We ran r²SCAN+rVV10 on monoclinic HfO2, space group P21/c, doped with cadmium (6.25% of cation sites) and containing 3.12% compensating oxygen vacancies (stress-free, one quasi-random Hf30Cd2O62 cell) and found that its density (ρ) is 9.870 g/cc and its effective polar phonon wavenumber is 340 cm⁻¹.
We ran DFT (PBEsol) on a random distribution of interstitial oxygen in cobalt disilicide [Fm-3m] (12.1 per 100 lattice sites) and found that its D_calc is 4.86 g/cc and its ΔV/V0 vs. the defect-free crystal with equal site count (uncertainty ≥ 0.5 percentage points) is 10.1 %.
When monoclinic ZrO2, space group P21/c, doped with barium (3.12% of cation sites) and containing 1.56% compensating oxygen vacancies (clamped to the polar phase's (111) plane at +2% biaxial strain, in its own lowest orientation, one quasi-random Zr31BaO63 cell) is calculated with r²SCAN+rVV10, the density (ρ) is 6.019 g/cc and the effective polar phonon wavenumber is 333 cm⁻¹.
When monoclinic (P21/c) HfO2 with Sn on 3.12% of the cation sites and uncompensated vacancies on 3.12% of the O sites (stress-free, one quasi-random Hf31SnO62 cell) is calculated with r²SCAN+rVV10, the density (ρ) is 10.061 g/cc and the effective polar phonon wavenumber is 345 cm⁻¹.
We ran rev-vdW-DF2 on solid Ga(C14H28NSi3)(Et)2 (C14H28NSi3 has SMILES C[Si](C)(C)[C-]([Si](C)(C)C)[Si](C)(C)c1ccccn1) (molecular crystal, space group P-1, 2 formula units per primitive cell, hypothetical packing copied from the Al analogue) and found that its D_calc is 1.238 g/cc.
We ran rev-vdW-DF2 on solid W(C5Me5)(C4H6)(NO) (C4H6 has SMILES C=CC=C) (molecular crystal, space group P21/c, 4 formula units per primitive cell, hypothetical packing copied from the Mo analogue) and found that its D_calc is 1.974 g/cc and its unique-axis cell parameter is 13.233 Å.
We ran r²SCAN+rVV10 on polar orthorhombic (Pca21) ZrO2 with In on 3.12% of the cation sites and Nb on 3.12% of the cation sites (stress-free, one quasi-random Zr30InNbO64 cell) and found that its density (ρ) is 6.081 g/cc and its effective polar phonon wavenumber is 304 cm⁻¹.
We ran DFT (PBEsol) on Rh randomly substituted for Si in rhodium monosilicide [Pnma] (6.0 per 100 lattice sites, or 12% of the Si sites) (remark: many defects may have changed form on relaxing; a cell changed shape, which a film might not allow) and found that its D_calc is 8.57 g/cc and its ΔV/V0 vs. the defect-free crystal with equal site count (uncertainty ≥ 0.5 percentage points) is 0.3 %.
When solid Zn3(C6H12NO)3(Me)3 (C6H12NO has SMILES CC([O-])=NC(C)(C)C) (molecular crystal, space group P-1, 2 formula units per primitive cell) is calculated with rev-vdW-DF2, the D_calc is 1.426 g/cc.
When tetragonal (P42/nmc) HfO2 with Co on 6.25% of the cation sites and compensating vacancies on 3.12% of the O sites (stress-free, one quasi-random Hf30Co2O62 cell) is calculated with r²SCAN+rVV10 (remark: the tetragonal cell is distorted, and is tetragonal only on average), the density (ρ) is 10.214 g/cc and the effective polar phonon wavenumber is 235 cm⁻¹.
We ran r²SCAN+rVV10 on polar orthorhombic (Pca21) HfO2 with Al on 12.5% of the cation sites and compensating vacancies on 3.12% of the O sites (stress-free, one quasi-random Hf28Al4O62 cell) (remark: a more distorted form of the stress-free polar phase is lower) and found that its density (ρ) is 9.647 g/cc and its effective polar phonon wavenumber is 284 cm⁻¹.
When P42/nmc tetragonal Hf0.5Zr0.5O2, Bi on 12.5% of cation sites, compensating O vacancies on 3.12% of O sites (stress-free, one quasi-random Hf14Zr14Bi4O62 cell) is calculated with r²SCAN+rVV10 (remark: the tetragonal cell is distorted, and is tetragonal only on average), the density (ρ) is 8.491 g/cc and the effective polar phonon wavenumber is 229 cm⁻¹.
We ran r²SCAN+rVV10 on HfO2:In (Pca2₁, 6.25% cation-site substitution, 1.56% of O sites vacant for charge balance) ((001) film at 0% biaxial strain, one quasi-random Hf30In2O63 cell) and found that its density (ρ) is 10.274 g/cc and its effective polar phonon wavenumber is 309 cm⁻¹.
When solid Cu3(C5H4F3N2)3 (C5H4F3N2 has SMILES Cc1cc(C(F)(F)F)n[n-]1) (molecular crystal, space group Cc, 2 formula units per primitive cell) is calculated with rev-vdW-DF2, the D_calc is 2.128 g/cc and the unique-axis cell parameter is 22.249 Å.
We ran r²SCAN+rVV10 on ZrO2:Al (Pca2₁, 6.25% cation-site substitution, 1.56% of O sites vacant for charge balance) ((111) film at +1% biaxial strain, one quasi-random Zr30Al2O63 cell) and found that its density (ρ) is 5.815 g/cc and its effective polar phonon wavenumber is 276 cm⁻¹.
When tetragonal (P42/nmc) ZrO2 with In on 6.25% of the cation sites and compensating vacancies on 1.56% of the O sites (clamped to the polar phase's (001) plane at -2% biaxial strain, in its own lowest orientation, one quasi-random Zr30In2O63 cell) is calculated with r²SCAN+rVV10, the density (ρ) is 6.274 g/cc and the effective polar phonon wavenumber is 241 cm⁻¹.
When amorphous PtAl (melt-quenched) is calculated with DFT (PBEsol) (remark: a learned potential made the glass), the mass density (ρm) is 12.1 g/cc and the volume change from the P213 crystal with as many atoms (uncertain by 0.5 points or more) is 5.6 %.
We ran r²SCAN+rVV10 on P42/nmc Si:HfO2 (12.5% Si on the cation sublattice, dopants filling adjacent (100) cation planes in sequence, indexed in the polar-phase cell) (stress-free, Hf28Si4O64 cell) (remark: the tetragonal cell is distorted, and is tetragonal only on average) and found that its density (ρ) is 9.725 g/cc and its effective polar phonon wavenumber is 272 cm⁻¹.
When structurally amorphous Ru2Si (melt-quenched) is calculated with DFT (PBEsol) (remark: a learned potential made the glass), the mass density (ρm) is 9.57 g/cc and the volume change from the Pnma crystal with as many atoms (uncertain by 0.5 points or more) is 3.6 %.
We ran r²SCAN+rVV10 on Pca21-phase ZrO2 doped with 6.25% Gd and 6.25% Ga (cation-site basis) and containing 3.12% compensating O vacancies (O-site basis) (stress-free, one quasi-random Zr28Gd2Ga2O62 cell) and found that its density (ρ) is 6.067 g/cc and its effective polar phonon wavenumber is 249 cm⁻¹.
When glassy Ru70Ta30 (without spin) is calculated with RPBE on rescaled r²SCAN cells (remark: not checked against measurements; a learned potential made the glass), the mass per unit volume is 13.20 g/cc.
We ran rev-vdW-DF2 on solid Ni(tmeda)(C8H4F3O2S)2 (C8H4F3O2S has SMILES O=C(C=C([O-])C(F)(F)F)c1cccs1) (molecular crystal, space group P21/c, 4 formula units per primitive cell) and found that its D_calc is 1.575 g/cc and its unique-axis cell parameter is 15.102 Å.
When monoclinic (P21/c) ZrO2 with uncompensated vacancies on 1.56% of the O sites (clamped to the polar phase's (001) plane at 0% biaxial strain, in its own lowest orientation, Zr32O63 cell) is calculated with r²SCAN+rVV10, the density (ρ) is 5.869 g/cc and the effective polar phonon wavenumber is 352 cm⁻¹.
We ran r²SCAN+rVV10 on the P42/nmc tetragonal modification of HfO2 (clamped to the polar phase's (111) plane at -1% biaxial strain, in its own lowest orientation) and found that its density (ρ) is 10.659 g/cc and its effective polar phonon wavenumber is 104 cm⁻¹.